Calculated properties

compound  space group  case  functional  result
ordered W0.75Mo0.25Se2  Imm2, No. 44  +1.6% isotropic strain within the (010) plane  PBE+D3(BJ)  volume 20.4 Å³/atom
NiBiSr2O5  Ima2, No. 46  -  PBE+U  lattice constant a 15.62 Å; lattice constant b 6.174 Å; lattice constant c 6.022 Å